{"formula": "In-Ga-Zn oxide (amorphous, 3:1:2 metal atomic ratio)", "case": "In atom (neighbours O at 2.07, 2.13, 2.17, 2.17, 2.46 and 2.61 Å; nearest metal In at 3.27 Å; 4.53 Å from the defect) at interstitial H (charge 0; as H on metal; nearest metals Zn at 1.7 Å, Zn at 1.8 Å, Zn at 3.0 Å, In at 3.6 Å and In at 3.7 Å)", "xc": "r²SCAN", "remark": "a learned potential made the glass; the structure isn't a minimum in HSE06; this form is never the stable one in HSE06", "site-projected s spin magnetisation (PAW sphere) [electrons]": -0.002, "p-projected spin density integrated over the atomic PAW sphere [electrons]": -0.001, "d component of the site-projected spin magnetisation (PAW sphere) [electrons]": 0.001}
{"formula": "cyclo[CH(SiCl2)CHCHCHCH]* → cyclo[CH(SiCl)CHCHCHCH]* + Cl* on the Sc/Si-terminated ScSi(010) surface (axes c < a < b)", "xc": "rev-vdW-DF2", "remark": "not checked against measurements; the program warned about an electronic state", "Δ_rE for separately adsorbed species [eV]": 0.21}
{"formula": "pristine TiN(100)", "case": "reaction [C4H9S]* + Ru(tmm)(CO)3 → [C4H9S]Ru(tmm)(CO)2* + CO (Ru(tmm)(CO)3 = tricarbonyl(trimethylenemethane)ruthenium) at a full inhibitor layer of butanethiol (bound by BuSH → C4H9S* + ½ H2; 5.6 per nm²), less one molecule per cell,, surface cell area 1.78 nm², p = 10 Pa", "xc": "transition-state theory on optB88-vdW//r2SCAN+rVV10", "remark": "not checked against measurements; from a constrained structure, not a true saddle; the final products' energy is unknown; the reference layer relaxed to a lower form; with estimated vibrations", "log10(r_net / s⁻¹) per site at 150 °C, competing reactions neglected": -34.4, "log10(r_net / s⁻¹) per site at 250 °C, competing reactions neglected": -28.3, "log10(r_net / s⁻¹) per site at 350 °C, competing reactions neglected": -24.1}
{"formula": "amorphous InGaZnO4 generated with a cooling rate of 3 K/ps", "case": "Zn atom (bonded to 4 O at 1.97 to 1.99 Å), pristine, quenched model 1", "xc": "LAK on r2SCAN geometries", "remark": "such values missed their lab check; a learned potential made the glass", "⁶⁷Zn quadrupolar coupling constant C_Q [MHz]": -17.8}
{"formula": "gaseous [Al(NMe2)3]2", "case": "name: tris(dimethylamido)aluminium dimer", "xc": "ωB97M-V//ωB97X-D3(BJ)", "ΔE for cation relaxation from the neutral equilibrium structure to a rearranged structure [eV]": -0.75}
{"formula": "a-SiO2 (4.1 OH/nm²)", "case": "reaction O-H* + WF6 → O-WF5* + HF at a full inhibitor layer of acetic acid (bound by AcOH + OH* → C2H3O2* + H2O; 3.4 per nm²), surface cell area 1.45 nm², p = 10 Pa", "xc": "transition-state theory on ωB97M-V//r2SCAN+rVV10", "remark": "not checked against measurements; one patch of a glass that a learned potential made; the slab has a lower form; with estimated vibrations", "log10(r_net / s⁻¹) per site at 250 °C, competing reactions neglected": -16.1, "log10(r_net / s⁻¹) per site at 400 °C, competing reactions neglected": -12.7, "log10(r_net / s⁻¹) per site at 550 °C, competing reactions neglected": -10.6}
{"formula": "Cu(111) under 1.5% of biaxial tension", "xc": "r2SCAN+rVV10", "d-band centre of top-layer Cu with respect to E_F [eV]": -2.58}
{"formula": "single gas-phase pair of neutral Rh and Sb atoms", "case": "lowest potential curve found, separated-atom asymptote set to zero", "xc": "scalar-relativistic CCSD(T)", "remark": "not checked against measurements", "pair interaction energy at an interatomic distance of 1 Å [eV]": 258.9, "pair interaction energy at an interatomic distance of 1.1 Å [eV]": 168.8, "pair interaction energy at an interatomic distance of 1.2 Å [eV]": 109.0, "pair interaction energy at an interatomic distance of 1.3 Å [eV]": 69.76, "pair interaction energy at an interatomic distance of 1.4 Å [eV]": 43.89, "pair interaction energy at an interatomic distance of 1.5 Å [eV]": 26.64}
{"formula": "single gas-phase pair of neutral Na and Ag atoms", "case": "lowest potential curve found, separated-atom asymptote set to zero", "xc": "scalar-relativistic r2SCAN", "remark": "not checked against measurements", "pair interaction energy at an interatomic distance of 0.5 Å [eV]": 1010.8, "pair interaction energy at an interatomic distance of 0.6 Å [eV]": 571.0, "pair interaction energy at an interatomic distance of 0.7 Å [eV]": 341.6, "pair interaction energy at an interatomic distance of 0.8 Å [eV]": 213.9, "pair interaction energy at an interatomic distance of 0.9 Å [eV]": 138.1, "pair interaction energy at an interatomic distance of 1 Å [eV]": 90.30}
{"formula": "Br/Pt(111) with 7.5 Br atoms nm⁻² adsorbed on the originally clean surface", "case": "0.80 nm^2 surface supercell", "xc": "r2SCAN+rVV10", "remark": "a rebuilt layer, which a real surface needn't reach; r2SCAN+rVV10's magnetism here may be an artefact", "mean Bader charge on the unmodified surface, lifted Pt bonded to 4 added Br [e]": -0.06, "mean Bader charge after the modification, lifted surface Pt bonded to 4 Br of the added atoms [e]": 0.40}
{"formula": "single gas-phase pair of neutral Ar and Pd atoms", "case": "lowest unrestricted SCF solution located", "xc": "scalar-relativistic r2SCAN", "net unpaired electron count at an internuclear distance of 0.25 Å": 2, "net unpaired electron count at an internuclear distance of 0.3 Å": 2, "net unpaired electron count at an internuclear distance of 0.35 Å": 2, "net unpaired electron count at an internuclear distance of 0.4 Å": 0.00, "net unpaired electron count at an internuclear distance of 0.45 Å": 0.00, "net unpaired electron count at an internuclear distance of 0.5 Å": 0.00}
{"formula": "H-terminated Si(100)-(2×1) (one H per dimer atom)", "case": "surface Si atom (bonded to 3 Si, and to Hf of the adsorbate; 0.1 Å above the adsorbate-free surface's top heavy atom) beside the adsorbed product of the step Si-H* + Hf(OMe)4 → Si-Hf(OMe)3* + MeOH, coverage = 0.85/nm2", "xc": "r2SCAN on r2SCAN+rVV10 geometries", "remark": "the product may have lower forms", "initial-state Bader charge of Si (no core hole) [e]": -0.22, "Bader charge of Si with the core hole (hole charge included) [e]": -1.41}
{"formula": "gaseous Ru(allyl)(CO)3", "case": "name: (allyl)tricarbonylruthenium", "xc": "r2SCAN-D4//ωB97X-D3(BJ)", "remark": "not checked against measurements", "ionization energy without geometry relaxation [eV]": 7.49, "ionization energy (adiabatic) [eV]": 6.92, "EA_v [eV]": 1.60, "EA_adiab [eV]": 2.13, "E(neutral) − E(anion) at the anion's equilibrium geometry [eV]": 2.69}
{"formula": "Sc-doped antipolar orthorhombic Pbca HfO2 with 12.5% Sc on the cation sites and 3.12% charge-compensating O vacancies on the O sites", "case": "0 GPa, Hf28Sc4O62 quasirandom supercell, single configuration", "xc": "HSE06 on r2SCAN+rVV10 geometries", "remark": "not checked against measurements", "highest occupied energy level vs. that of the polar Pca2_1 polymorph, aligned on the anions [eV]": -0.10, "conduction band minimum relative to that of the polar Pca21 phase (aligned at the anions) [eV]": -0.14}
{"formula": "single gas-phase pair of neutral Cr and I atoms", "case": "lowest potential curve found, separated-atom asymptote set to zero", "xc": "scalar-relativistic ωB97M-V", "remark": "not checked against measurements", "pair interaction energy at an interatomic distance of 1.3 Å [eV]": 50.14, "pair interaction energy at an interatomic distance of 1.4 Å [eV]": 33.31, "pair interaction energy at an interatomic distance of 1.5 Å [eV]": 21.83, "pair interaction energy at an interatomic distance of 1.6 Å [eV]": 13.85, "pair interaction energy at an interatomic distance of 1.8 Å [eV]": 4.405, "pair interaction energy at an interatomic distance of 2 Å [eV]": -0.089}
{"formula": "defect complex of an oxygen vacancy and an added nitrogen atom near the a-SiO2/a-InGaZnO4 heterointerface", "case": "0.7 Å from interface 2 on the amorphous InGaZnO4 side", "xc": "TASK", "remark": "one site in one model; the glass itself may hold the carrier; the same calculation in HSE06 missed its lab check", "ε(+2/+1) − E_VBM, a-InGaZnO4 [eV]": 0.13, "ε(+1/-1) − E_VBM, a-InGaZnO4 [eV]": 0.77}
{"formula": "an isolated pair of neutral N atoms", "case": "lowest electronic state found, relative to the separate atoms", "xc": "scalar-relativistic MP2", "remark": "not checked against measurements; less sure, as one determinant describes the pair poorly", "pair interaction energy at an interatomic distance of 0.3 Å [eV]": 519.3}
{"formula": "gaseous Cu(OtBu)", "case": "name: (tert-butoxo)copper", "xc": "r2SCAN-D4//ωB97X-D3(BJ)", "remark": "not checked against measurements", "ionization energy without geometry relaxation [eV]": 8.04, "ionization energy (adiabatic) [eV]": 7.94, "EA_v [eV]": 1.21, "EA_adiab [eV]": 1.26, "E(neutral) − E(anion) at the anion's equilibrium geometry [eV]": 1.41}
{"formula": "amorphous HfO2 film on amorphous In2O3", "case": "model's 22 Hf atoms bonded to seven O in the amorphous HfO2 in a stack", "xc": "PBEsol on HSE06 geometries", "remark": "atoms' shifts narrowly missed their lab check; one small model of the interface; the frozen core made Hf's shifts 21% too large in test molecules", "⟨ΔE_B⟩ of Hf 4f (initial state, zero at the mean line inside the amorphous HfO2) [eV]": -0.01, "minimum initial-state Hf 4f core-level shift relative to the mean line inside the amorphous HfO2 [eV]": -0.28, "maximum initial-state Hf 4f binding energy minus the corresponding average inside the amorphous HfO2 [eV]": 0.31}
{"formula": "gas-phase ion-pair formation e⁻ + ZnCl(iPr-amd) → Zn(iPr-amd)⁺ + Cl⁻ + e⁻", "case": "iPr-amd: N,N'-diisopropylacetamidinato", "xc": "ωB97M-V//ωB97X-D3(BJ)", "remark": "not checked against measurements", "thermochemical reaction threshold ΔE(0 K) [eV]": 7.51}
{"formula": "adsorbed N atom on Si-terminated t-WSi2(112)", "xc": "optB88-vdW//rev-vdW-DF2", "remark": "the same calculation in rev-vdW-DF2 missed its lab check", "energy of formation from NH3(g) and H2(g) [eV]": -0.23}
{"formula": "threefold-coordinated C atom with one dangling bond and three Si neighbours, near the interface between Al2O3 and 4H-SiC(0001)", "case": "C-face (000-1) 4H-SiC under study at interface 2 with Al2O3, defect depth 1.0 Å in the 4H-SiC", "xc": "HSE", "remark": "one site in one model; this method failed its lab check", "defect level (0/-1) above E_V of 4H-SiC [eV]": 1.39}
{"formula": "an isolated pair of neutral Ar and Ta atoms", "case": "lowest electronic state found, head-on collision, by centre-of-mass energy", "xc": "scalar-relativistic CCSD(T)", "remark": "not checked against measurements; lacks spin-orbit coupling, which matters here", "r_min(E = 1 eV) [Å]": 2.281, "r_min(E = 3 eV) [Å]": 1.989, "r_min(E = 10 eV) [Å]": 1.682, "r_min(E = 30 eV) [Å]": 1.393, "r_min(E = 100 eV) [Å]": 1.085}
{"formula": "single N-for-O substitution in an amorphous oxide with cation composition In:Ga:Zn = 2:2:1", "case": "threefold O site in the pristine host with Ga at 1.86 Å and In at 2.09 and 2.23 Å, E_F = E_C, ½N2 and ½O2 as references", "xc": "r²SCAN", "remark": "a learned potential made the glass; not checked against measurements, and a related check on crystals missed; one site in one model", "defect formation energy, q = -1 [eV]": 3.94}
{"formula": "bare molybdenum(110)", "case": "reaction MoCl5 → MoCl4* + Cl* at a full inhibitor layer of butanal (bound by butanal → C4H7O* + ½ H2; 5.9 per nm²), less one molecule per cell,, surface cell area 1.54 nm², p = 10 Pa", "xc": "transition-state theory on r2SCAN+rVV10", "remark": "not checked against measurements; each molecule is taken to wait as the bound ion; from a constrained structure, not a true saddle; other bonds change too; the inhibitors move aside, over an unknown barrier; the top may be a constrained point on the way into the layer; with estimated vibrations", "log10 of the reverse rate constant in s⁻¹ at 400 °C": -0.7}
{"formula": "AlN(10-10), with one NH2 on each top Al and one H on each top N", "case": "gain peak (mostly the bend of NH bonded to Al and Si) in the infrared difference spectrum (after less before, reacting groups only, field normal to the surface, 20 cm-1 line width) of the step N-H* + SiMe3(NMe2) → N-SiMe3* + HNMe2, 0.9 nm² cell", "xc": "r2SCAN+rVV10", "remark": "not checked against measurements; the product may have lower forms", "ΔI_IR gained per cell (equal-height single line) [km/mol]": 48}
{"formula": "gas-phase dissociative ionization e⁻ + Fe(CO)4(NCMe) → Fe(CO)3(NCMe)⁺ + CO + 2 e⁻", "case": "NCMe: acetonitrile", "xc": "ωB97M-V//ωB97X-D3(BJ)", "remark": "not checked against measurements; far from the other functionals; the double hybrid and the other functionals disagree; a ground state's spin is unsure", "thermochemical reaction threshold ΔE(0 K) [eV]": 6.79}
{"formula": "the gas-phase dissociative ionization e⁻ + RuCpEt → RuCp⁺ + C2H5 + 2 e⁻", "xc": "r2SCAN-D4//ωB97X-D3(BJ)", "remark": "not checked against measurements", "thermochemical reaction threshold ΔE(0 K) [eV]": 8.81}
{"formula": "organosilicate glass (SiCOH) with one methyl group to each Si (modelled as Si22C22O33H66)", "case": "reaction Si-O + HBr → Si-Br + H-O of one molecule with one Si-O bond, at one 1.63 Å bond picked as typical, with the attacked Si bonded to 3 O and 1 C, and the leaving O to 2 Si at an angle of 133° to the bond, before the molecule comes", "xc": "r2SCAN+rVV10", "remark": "the glass is a bond-switching model", "Bader effective charge of the Si being attacked [e]": 3.15, "Bader charge on the leaving O atom [e]": -1.64}
{"formula": "single gas-phase pair of neutral He and V atoms", "case": "lowest potential curve found, separated-atom asymptote set to zero", "xc": "scalar-relativistic PBE0", "remark": "not checked against measurements", "pair interaction energy at an interatomic distance of 0.25 Å [eV]": 729.7, "pair interaction energy at an interatomic distance of 0.3 Å [eV]": 489.1, "pair interaction energy at an interatomic distance of 0.35 Å [eV]": 336.5, "pair interaction energy at an interatomic distance of 0.4 Å [eV]": 237.6, "pair interaction energy at an interatomic distance of 0.45 Å [eV]": 172.2, "pair interaction energy at an interatomic distance of 0.5 Å [eV]": 128.0}
{"formula": "the gas-phase dissociation Co(C2Me2)(CO)(NO) → Co(CO)(NO) + MeC≡CMe", "case": "C2Me2: 2-butyne", "xc": "ωB97M-V//ωB97X-D3(BJ)", "remark": "not checked against measurements; spin-contaminated", "energy required to break the bond at T = 0 K [eV]": 1.53}
{"formula": "monoclinic HfO2", "case": "point defect N_O, charge +2, spin 1/2, on the O site with 3 Hf at a mean 2.08 Å, about C1 symmetry, nucleus: O with 3 Hf at 2.06 to 2.15 Å, 2.6 Å from the atom with the most spin", "xc": "PBEsol on HSE06 geometries", "remark": "the sign means little, as η is near 1", "¹⁷O quadrupole coupling constant [MHz]": 0.61}